DFT results

With HISS, we obtain for a neutral Li_i center in ordered NbWS0.5Te3.5 in #156 (supercell size: 36 atoms) an electronic DOS in a window of about ±0.4 eV centered on the Fermi energy of 0.328 states/eV per atom.